With r²SCAN, we obtain for Au2Pd3Y (Cmmm, No. 65) a states at the Fermi level of 0.29 per eV per atom.

Calculations on Sn3Pt4CaBa2 (P-4m2, No. 115) with r²SCAN yield a states at the Fermi level of 0.61 per eV per atom.

With r²SCAN, we obtain for SrLaPd2 (P21/m) a states at the Fermi level of 0.61 per eV per atom.

With r²SCAN, we obtain for Ni6SiSe2 (I4mm, No. 107) a states at the Fermi level of 0.43 per eV per atom.